Compound & Space group & Theory & Magnetic moment per atom [Bohr magnetons per atom] \\
\hline
As2S3 & Pmn21 & r2SCAN+rVV10 & 0.00 \\
BeGeN2 & P-4m2 & r²SCAN & 0.00 \\